Crystal	Space group	Case	Method	Remark	Result
sulvanite NbCu3Te4	-	vacant Cu site	r2SCAN+rVV10 with HSE06 band edges	-	ε(-/0) − E_v 0.09 eV; E_c − ε(-/0) 1.43 eV
CuSr2F6 (001)	Cmce, orthorhombic	terminated by half a layer of F, with 2 F and Sr2Cu beneath	DFT (r2SCAN)	-	displacement of surface fluorine atoms away from the middle of the slab -0.17 Å
BeGeSb2 (110)	I-42d, tetragonal	Sb-terminated, with BeGe beneath, from the bulk band edges	hybrid DFT (HSE06)	-	CBM depth below vacuum 4.3 eV
TeSO5 (010)	P-1, triclinic	terminated by half a layer of O, with half a layer of O, half a layer of O and O beneath, from the bulk band edges	hybrid DFT (HSE06)	-	CBM depth below vacuum 4.3 eV
MnSrLi3N3 (0001)	R-3, rhombohedral	terminated by 3 Li, with 3 N beneath	DFT (r2SCAN)	-	site-projected magnetic moment of the outermost Mn atoms 1.69 μB
LiNbO3-type zinc metatitanate	-	vacant O site	r2SCAN with HSE06 band edges	-	number of unpaired electrons (q = +2) 0.00; number of unpaired electrons (q = 0) 0.00; number of unpaired electrons (q = -1) 1
W2Zn2SrBa3O12	R3m, rhombohedral	La-for-Sr substitution, under the most favorable growth conditions for the defect	r2SCAN with HSE06 band edges	further charges may be stable	formation energy (E_F = E_g/2) -0.71 eV
corundum aluminum(III) oxide	-	Ni interstitial migration, charge state 0	hybrid DFT (HSE06)	this method missed its lab check	three-dimensional diffusion barrier 1.50 eV
Ca8Sb5Te (301)	I-4, tetragonal	CaSb2-terminated, with 2 Ca beneath and, on the other side, Ca-terminated, with Sb beneath	r2SCAN+rVV10	-	average surface energy of the two slab faces 0.77 J m-2; average isotropic surface stress (positive = tensile) 0.5 N/m
silver fluorophosphate (100)	C2/c, monoclinic	terminated by O (out of OF), with P, O, F (out of OF) and Ag beneath, from the bulk band edges	DFT (r2SCAN)	-	E_vac − E_VBM 7.3 eV
AgNi4Zr (110)	F-43m, cubic	terminated by half a layer of Ni, with ZrNi2Ag beneath	DFT (r2SCAN)	-	vacuum work function 4.2 eV
InBiSe3	R3m, rhombohedral	Se-on-Bi antisite defect, under the most favorable growth conditions for the defect	r2SCAN+rVV10 with HSE06 band edges	-	formation energy (charge +1, Fermi level at VBM) 0.47 eV; formation energy (charge 0, Fermi level at VBM) 1.09 eV; formation energy (charge -1, Fermi level at VBM) 1.47 eV; formation energy (charge -2, Fermi level at VBM) 2.69 eV; formation energy (charge -3, Fermi level at VBM) 3.34 eV
ZnRu6Si5 (011)	Immm, orthorhombic	terminated by half a layer of Zn, with Ru beneath	DFT (r2SCAN)	-	γ_surf 2.3 J m-2
HgCuAgSiS4	I-4, tetragonal	-	DFT (r2SCAN)	-	E above hull 7 meV per atom; cohesive energy 3.42 eV per atom; mass density 5.30 g/cm3; formation enthalpy with spin-orbit coupling -0.454 eV per atom
orthorhombic-I zirconium(IV) oxide	Pbca, orthorhombic	Al-for-Zr substitution, under the most favorable growth conditions for the defect	r2SCAN with HSE06 band edges	-	formation energy (charge +2, Fermi level at VBM) 0.39 eV; formation energy (charge +1, Fermi level at VBM) 1.42 eV; formation energy (charge 0, Fermi level at VBM) 3.13 eV; formation energy (charge -1, Fermi level at VBM) 4.23 eV
Ag8GeS6	Pna2_1, orthorhombic	F-for-S substitution, 4a site at x = 0.24, y = 0.73, z = 0.11, growth conditions giving the lowest defect formation energy	r2SCAN with HSE06 band edges	-	formation energy (charge +1, Fermi level at VBM) -0.37 eV; formation energy (charge 0, Fermi level at VBM) 1.16 eV; formation energy (charge -1, Fermi level at VBM) 2.87 eV
ZrSe2S	P21/m	(100) surface, ending in Se over Zr	r2SCAN+rVV10	-	energy of occupied surface states above the valence band maximum 0.20 eV; mean tensile surface stress (τ_11 + τ_22)/2 0.0 N/m
MgBaO2	Cmcm, orthorhombic	F-for-O substitution, Wyckoff position 4c at (0, 0.69, 0.25), growth conditions giving the defect its lowest formation energy	r2SCAN with HSE06 band edges	-	formation energy (charge +1, Fermi level at VBM) -2.94 eV; formation energy (charge 0, Fermi level at VBM) 1.72 eV; formation energy (charge -1, Fermi level at VBM) 6.77 eV
rhombohedral YOF	R-3m	interstitial Y	hybrid DFT (HSE06)	-	zero-phonon line energy E_ZPL for capture of a hole by the defect with charge +2 4.30 eV; relaxation energy for hole capture in charge state +2 0.92 eV; average phonon energy ⟨ħω⟩ for hole trapping at a defect of charge +2 61 meV; Huang–Rhys factor (lower bound) for hole capture in the +2 charge state 15.1; classical energy barrier for hole capture by multiphonon emission at charge +2 3.09 eV; peak photon energy emitted if hole capture by the +2 charge state is radiative 3.38 eV
MoB	I41/amd	(103) surface, ending in Mo over Mo and B	DFT (r2SCAN)	-	vacuum work function 4.4 eV
SiC	F-43m	Mn migration by the interstitial mechanism, 3C, charge +2, unpaired electrons: 5	hybrid DFT (HSE06)	-	three-dimensional migration energy 2.53 eV
monoclinic hafnium(IV) oxide	-	Ta-for-Hf substitution paired with a Ba-for-Hf substitution	hybrid DFT (HSE06)	the host may rearrange around Ba_Hf–Ta_Hf(+2); a lower state of Ba_Hf–Ta_Hf(+2) may be missing	total magnetization for charge state q = +2 1 μB
α-trisilicon tetranitride	-	Be-for-Si substitution, direct coordinates 0.09 0.83 0.29, Wyckoff symbol 6c	r2SCAN with HSE06 band edges	further charges may be stable	number of unpaired electrons (q = 0) 2; number of unpaired electrons (q = -1) 1; number of unpaired electrons (q = -2) 0.00
Zn2Si2As3P	C2, monoclinic	Li-for-Zn substitution	r2SCAN with HSE06 band edges	-	ε(-/0) − E_v 0.03 eV; E_c − ε(-/0) 1.76 eV
AlF3	Cmcm	Si on Al's site, site 8d at 0.25 0.25 0	hybrid DFT (HSE06)	-	ε(-/+) − E_v 8.53 eV; E_c − ε(-/+) 1.72 eV
ZrHf7O16	P1, triclinic	Nb-for-Hf substitution, site at 0.02 0.02 0.5, multiplicity 1, Wyckoff letter a	hybrid DFT (HSE06)	-	ε(0/+) − E_v 3.61 eV; E_c − ε(0/+) 2.30 eV; ε(-/0) − E_v 4.22 eV; E_c − ε(-/0) 1.69 eV
kotoite-type cobalt(II) orthoborate (001)	-	Co-terminated, with 2 O beneath, from the bulk band edges	hybrid DFT (HSE06)	-	CBM depth below vacuum 1.9 eV
TiCl3	C2/c	(001) surface, ending in 3 Cl over 2 Ti, pattern: 1 of 2 that end so	r2SCAN+U+rVV10	-	displacement of surface chlorine atoms away from the middle of the slab 0.02 Å
TiRb3F7 (110)	P4/mbm, tetragonal	terminated by half a layer of Rb2F2, with Rb beneath	DFT (r2SCAN)	-	γ_surf 0.2 J m-2
Cu6Zn3As4S12	R3	Zn on Cu's site, site 9b at 0.04 0.59 0	r2SCAN with HSE06 band edges	further charges may be stable	ε(-/+) − E_v 0.98 eV; E_c − ε(-/+) 0.66 eV
2H-molybdenum(IV) telluride	-	Nb-for-Mo substitution, under the most favorable growth conditions for the defect	r2SCAN+rVV10 with HSE06 band edges	-	formation energy (E_F = E_g/2) -0.15 eV
GaTi8C4	I4/m, tetragonal	-	DFT (r2SCAN)	-	volume 13 A^3/atom